| Crystal | Space group | Case | Theory | Calculated direct band gap [eV] | observed |
|---|---|---|---|---|---|
| rutile (titanium dioxide) | - | - | hybrid DFT (HSE06) | 3.338 | smallest direct gap = 3.2 eV (rutile) |
| AlCdInO4 | R3m, no. 160 | +6.75% shear strain between [11-20] and [0001] | mBJ | 2.537 | - |
| macedonite (lead titanate) | - | - | WC | 1.851 | - |
| wurtzite ZnO | P63mc | - | DFT (PBEsol) | 0.722 | band gap = 3.3 eV (298 K) |
| GeO8Si2Ti | Immm, no. 71 | -1% biaxial strain in the (100) plane | hybrid DFT (HSE06) | 3.419 | - |
| Hf2O8SiTi | I-4m2, no. 119 | -2.4% uniaxial strain along [110] | GLLB-SC | 6.383 | - |
| wurtzite aluminum nitride | - | - | DFT (PBEsol) | 4.112 | band gap = 6.02 eV |
| ferroelectric orthorhombic hafnium oxide | - | - | PBE+U | 4.551 | HfO2 (phase not stated): smallest direct gap = 5.9 eV |